reaction Rh(C2H4)2(Cp)* → Rh(C2H4)(Cp)* + C2H4* on Rh(111) precovered with 1.9 (Cp) per nm², lateral cell area: 1.57 nm² | harmonic transition-state theory on rev-vdW-DF2 (remark: this method missed its lab check on clean surfaces' barriers; any barrier to entering the layer is left out; only an estimate, as no saddle converged; may be too fast, as any rise to the separated fragments isn't counted) | log10 of the reaction probability per collision from the gas (300 °C, if the layer doesn't block it): -3.1
NH3* dissociation to NH2* + H* on CH2CHCH2/Mo(110) with 1.8 CH2CHCH2 species/nm², lateral cell area: 1.12 nm² | harmonic transition-state theory on rev-vdW-DF2 (remark: this method missed its lab check on clean surfaces' barriers; any barrier to entering the layer is left out) | log10 of the reaction probability per collision from the gas (300 °C, if the layer doesn't block it): -0.2